Simulation summary

Calculations on the product complex of the gas-phase reaction CoCp(CO)2 + Si(CH3)(OSiH3)3 → Co(CH3)(CO)2 + Si(OSiH3)3(cyclo[CHCHCHCHCH]) (singlet; second reactant: a molecular model of a methyl; surface modeled: a low-k organosilicate) with ωB97X-D3(BJ) yield a Co-C distance (bond that the reaction breaks) of 2.00 Å, a Co-C Mayer bond order (bond that the reaction breaks) of 2.21, a Si-C distance (bond that the reaction breaks) of 5.02 Å, a Si-C Mayer bond order (bond that the reaction breaks) of 0.00, a Co-C distance (bond that the reaction forms) of 2.00 Å and a Co-C Mayer bond order (bond that the reaction forms) of 0.94.